With DFT-r2SCAN, we obtain for Ag₂CdFe₂S₅ in Cc a largest local moment of 3.47 μ_B, a magnetic polarization J of 0.00 T and a min(E_non-FM) − E_FM of -357 meV per magnetic atom.